Computed values

Q: What does RPBE on rescaled r2SCAN geometries give for W2N (I41/amd) (remark: not checked against measurements)?
A: The bulk Sharvin conductance per unit area in the [001] direction at 300 K is 0.722 ×10¹⁵ S/m².

Q: What does PBEsol + non-self-consistent spin-orbit coupling on rescaled r2SCAN geometries give for HfN (Fm-3m) (remark: not checked against measurements)?
A: The bulk Sharvin conductance per unit area in the [001] direction at 300 K is 1.05 ×10¹⁵ S/m².